First-principles data

| Compound | Space group | System | Method | Remark | Energy of formation [eV] |
|---|---|---|---|---|---|
| SiO2 | I-4 | V_Si×, 36-atom cell, O-rich | RPBE | doubtful: it includes the strain energy of another functional's geometry | 5.27 |
| PdAu | R-3m | neutral Pd vacancy, under +1% of biaxial strain in the (0001) plane ({111} on the underlying cubic axes), 32-atom cell, Au-rich | PBEsol | doubtful | 1.29 |
| CdCl2 | R-3m | Cl_i×, 48-atom cell, Cd-rich | LDA | doubtful: it includes the strain energy of another functional's geometry | 2.98 |
| HfZrCN | R3m | V_Hf×, 28-atom cell, from the pure elements | PBEsol | - | 6.03 |